First-principles data

crystal  space group  functional  electron effective mass [m_e]
CdGa2SiAs4  I-42m  HSE06  0.07